Calculated properties

Task: estimate the GGA-PBE result for LaGdH6 (R-3m).
Answer: E_f -0.56 eV atom⁻¹

Task: estimate the PET-OMat-S (machine-learned potential) result for Ti3MoSi4 (Pmmm).
Answer: E_f -0.43 eV atom⁻¹

Q: What does GGA-PBEsol give for YNbC2 (R-3m)?
A: The E_f is -0.51 eV atom⁻¹.

Task: estimate the GGA-PBE result for Zr2WPtSi4 (Pm).
Answer: E_f -0.54 eV atom⁻¹

Task: estimate the PET-OMat-S (machine-learned potential) result for ordered AlP0.75As0.25 (Cm).
Answer: E_f -0.59 eV atom⁻¹

Task: estimate the GGA-PBE result for NbTaC (P3m1).
Answer: E_f -0.60 eV atom⁻¹

Task: estimate the r²SCAN result for HfTaTi2Si4 (Pmmm) (remark: doubtful: it includes the strain energy of another functional's geometry).
Answer: E_f -0.41 eV atom⁻¹

Q: What does DFT-LDA give for In2GaP3 (Imm2)?
A: The E_f is -0.28 eV atom⁻¹.

Task: estimate the r²SCAN result for Sr2ZrSnO6 (Fm-3m).
Answer: E_f -3.02 eV atom⁻¹

Task: estimate the PBE+U result for Li2CoVF7 (Imma).
Answer: E_f -2.90 eV atom⁻¹

Task: estimate the PET-OMat-S (machine-learned potential) result for Pb2HgSe3 (Immm).
Answer: E_f -0.37 eV atom⁻¹

Q: What does r²SCAN give for HfVN2 (Imm2) (remark: doubtful: it includes the strain energy of another functional's geometry)?
A: The E_f is -1.43 eV atom⁻¹.

Q: What does GGA-PBEsol give for ordered Sn0.25Ge0.625Si0.125 (P3m1)?
A: The E_f is 0.08 eV atom⁻¹.

Task: estimate the GGA-PBEsol result for Zr4CAs4 (I4/mmm).
Answer: E_f -0.36 eV atom⁻¹

Q: What does PBE+D3(BJ) give for HfSnS4 (P2/m)?
A: The E_f is -1.05 eV atom⁻¹.

Q: What does PET-MAD-S 1.6 (machine-learned potential) give for ordered Mg0.5Cd0.25Zn0.25Se (Pm)?
A: The E_f is -1.13 eV atom⁻¹.

Q: What does PET-OMAD-S (machine-learned potential) give for delta-TaN (Fm-3m)?
A: The E_f is -1.08 eV atom⁻¹.
Experiment gives TaN (phase not stated) a formation enthalpy of -58.2 kcal/mol (298 K).

Q: What does PET-OMat-S (machine-learned potential) give for In3As2Sb (P3m1)?
A: The E_f is -0.18 eV atom⁻¹.

Task: estimate the MACE-MPA-0+D3(BJ) (machine-learned potential) result for ordered W0.25Mo0.75S2 (Imm2).
Answer: E_f -0.98 eV atom⁻¹

Task: estimate the MACE-MPA-0 (machine-learned potential) result for ordered CdS0.5Se0.25Te0.25 (P3m1) (P3m1 ordering, 10% unlike pairs).
Answer: E_f -0.58 eV atom⁻¹

Task: estimate the GGA-PBEsol result for Ta2NbN3 (P-6) (remark: doubtful: it includes the strain energy of another functional's geometry).
Answer: E_f -1.33 eV atom⁻¹

Q: What does r²SCAN give for LiZnB2 (P-6m2) (remark: doubtful: it includes the strain energy of another functional's geometry)?
A: The E_f is 0.11 eV atom⁻¹.

Q: What does GGA-PBEsol give for TiZrSi2 (Pmc21) (remark: doubtful: it includes the strain energy of another functional's geometry)?
A: The E_f is -0.91 eV atom⁻¹.

Q: What does WC give for KCdSb (P6_3mc) (remark: doubtful: it includes the strain energy of another functional's geometry)?
A: The E_f is -0.29 eV atom⁻¹.